{"compound": "ThCr2Si2-type LaCo2Si2", "system": "neutral silicon-on-cobalt antisite defect (SiCo), periodic cell with 25 atoms", "method": "r2SCAN", "average outward displacement of the defect's nearest neighbors [angstrom]": 0.112, "maximum host-atom displacement [angstrom]": 0.119}